compound; case; theory; remark; result
SiO2 (amorphous, 4.1 surface OH per nm²); "C atom (in a molecule with no bond to the surface; bonded to 3 H and C; 0.7 Å below the adsorbate-free surface's top heavy atom; one of 2 alike) of intact adsorbed (3-aminopropyl)triethoxysilane, surface coverage 0.69 nm⁻²"; PBEsol ΔSCF on r2SCAN+rVV10 geometries; "its lab check passed, but had no case like this; one small patch, and a learned potential made the glass; the surface is metastable, as it has a lower form"; E_B(C 1s) (adsorbate-free surface E_vac = 0, calibrated to one experimental line) 290.13 eV
fluorinated m-ZrO2(-111) with 18.0 F/nm²; reaction ZrCl3* + F* + SiCl4(g) → ZrCl4* + SiFCl3(g) at a top Zr atom (originally bonded to already come out onto the surface, 6.4 Å from its site, and has 6 F), surface: rebuilt, cell area: 1.33 nm²; ωB97M-V//r2SCAN+rVV10; "not checked against measurements; a state may be metastable; the surface has many rebuilt forms, and lower ones may exist; the surface is metastable, as it has a lower form"; energy of reaction for ligand uptake -0.04 eV
clean Ru(0001) surface; "reaction HfCp(NMe2)3 → C11H22HfN3* + H* (by C-H scission; HfCp(NMe2)3 = (cyclopentadienyl)tris(dimethylamido)hafnium) at a full inhibitor layer of acetic acid (bound by AcOH → C2H3O2* + ½ H2; 7.6 per nm²), 1.57 nm² surface unit cell"; rev-vdW-DF2//r2SCAN+rVV10; "not checked against measurements; from a constrained structure, not a true saddle; the inhibitors move aside, over an unknown barrier"; "ΔE‡ relative to the separated reactants 4.26 eV; reaction barrier from the adsorbed state 4.75 eV; ΔE_TS = E_TS(with inhibitor) − E_TS(without inhibitor), best site on each surface 6.59 eV"
O interstitial in amorphous In-Ga-Zn-O (In:Ga:Zn = 2:3:1); site whose q = 0 relaxed structure is a peroxide, cation distances 1.97 Å (Ga), 2.33 Å (In) and 2.58 Å (In) for one O, 2.29 and 2.43 Å (both In) for the other, n-type limit with E_F at the CBM, ½O2 reservoir; DD-PBE0; "a learned potential made the glass; not checked against measurements, and a related check on crystals missed; a single hole may be bound too weakly; one site in one model"; formation energy at charge -1 -0.40 eV
amorphous InGaZnO4 of low density (5.53 g/cm³); O atom (bonded to 2 In and 2 Zn at 2.01 to 2.16 Å), defect-free, quenched sample 1; HSE06 on r2SCAN geometries; "such values missed their lab check; a learned potential made the glass"; nuclear quadrupole coupling constant C_Q of ¹⁷O -3.79 MHz
silicon (Si); substitutional nitrogen atom (N_Si), total spin moment of 1 μB in the 0 charge state and 0 μB in the -1 charge state; DD-r2SCAN; such values missed their lab check; "E_rel (q = 0, from the q = -1 geometry) 0.24 eV; Huang–Rhys factor in charge state 0, starting from the geometry of charge state -1 10; effective phonon energy ħΩ in charge state 0, along the 0/-1 configuration coordinate 24 meV; E_rel (q = -1, from the q = 0 geometry) 0.16 eV; Huang–Rhys factor in charge state -1, starting from the geometry of charge state 0 7.4; effective phonon energy ħΩ in charge state -1, along the 0/-1 configuration coordinate 21 meV"
the gas-phase reaction Ta(NEt)(OiPr)3 → Ta(NEt)H(OiPr)2 + Me2CO; -; CCSD(T)//PBE0-D3(BJ); "not checked against measurements; the saddle lies below the separated products"; Δ‡H at 298 K (one step) 191.7 kJ mol⁻¹
bare Ge(001)-(2×1) surface, biaxial strain −3.0%; reaction SiH4(g) → SiH3* + H* (dissociative adsorption) at the two atoms of one dimer (bare Ge and bare Ge), surface cell area 2.41 nm²; rev-vdW-DF2//r2SCAN+rVV10; r2SCAN+rVV10 missed its lab check on barriers; "energy barrier measured from the adsorbed state 0.74 eV; ΔE_TS with reactants at infinite separation as reference 0.48 eV; activation energy for the back reaction 1.61 eV; overall barrier height, largest energy difference between any state and a later, higher one 0.74 eV"
monoclinic hafnium oxide; oxygen vacancy defect (Vac_O), at the O site with 3 Hf neighbors (average distance 2.08 Å), spin moment 1 μB in the +1 charge state and 0 μB in the 0 charge state, with the 0 charge state in a metastable structure; DD-r2SCAN; "the host also self-traps holes; such values missed their lab check"; photoluminescence linewidth at 0 K for recombination of a valence-band hole with the defect in charge state 0 0.49 eV
HCl/β-Si3N4(10-10) (0.8 molecules nm⁻² adsorbed on the clean surface); reaction HCl(g) → HCl(surface, split or whole), surface unit cell of 1.32 nm²; RPA@PBEsol//r2SCAN+rVV10; "not checked against measurements; a rebuilt layer, which a real surface needn't reach"; mean reaction energy between zero coverage and this coverage -4.06 eV
Mo(110), with half a layer of O in threefold hollows (2×1); reaction Ti(NMe2)4 → Ti(NMe2)3* + NMe2* (dissociative adsorption), 1.12 nm² cell; RPBE//r2SCAN+rVV10; "r2SCAN+rVV10 missed its lab check on barriers; a lower path may exist"; "energy barrier measured from the adsorbed state 0.08 eV; ΔE_TS with reactants at infinite separation as reference 1.69 eV; activation energy for the back reaction 0.22 eV; overall barrier height, largest energy difference between any state and a later, higher one 1.69 eV"
reaction AlH3(N(CH3)3)* → AlH3* + N(CH3)3* on Al/Ni-terminated NiAl(110) precovered with 4.3 CO per nm²; 0.94 nm² surface supercell; rev-vdW-DF2; "this method missed its lab check on clean surfaces' barriers; the clean surface's value is doubtful"; coverage-induced shift of the transition-state energy from its clean-surface value, both relative to the gas phase -0.04 eV
reaction Cu(hfac)2* → Cu(hfac)* + hfac* on Al-terminated θ-CuAl2(001) precovered with 15.9 Al per nm²; 1.83 nm² cell, hfac: hexafluoroacetylacetonate; harmonic transition-state theory on r2SCAN+rVV10//rev-vdW-DF2; "the same calculation in rev-vdW-DF2 missed its lab check on clean surfaces' barriers; may be too fast, as any rise to the separated fragments isn't counted"; log10 of the reaction probability per gas-surface collision at 300 °C 0.0
Hf_Zn-H complex near the a-Al2O3/a-InGaZn4O7 interface; 2.3 Å into the a-InGaZn4O7 from interface 1; HSE06 hybrid DFT; "one site in one model; one charge is only metastable; the glass itself may hold the carrier; this method missed its lab check"; (+3/+2) charge transition level above the VBM of amorphous InGaZn4O7 2.64 eV
the gas-phase dissociative electron attachment e⁻ + MnO3Cl → MnO3⁻ + Cl; -; ωB97M-V//ωB97X-D3(BJ); "not checked against measurements; unsure, as CCSD(T) disagrees; the double hybrid and the other functionals disagree"; thermochemical onset at 0 K -1.69 eV
hydroxylated monoclinic ZrO2(-111), with 4.5 bridging OH per nm²; reaction MoCl5 → MoCl4* + Cl*, 1.33 nm² cell; rev-vdW-DF2//r2SCAN+rVV10; "r2SCAN+rVV10 missed its lab check on barriers; an unconfirmed saddle; includes a rearrangement of the surface; other bonds change too; the saddle may be that of another motion"; reaction barrier from the adsorbed state 0.32 eV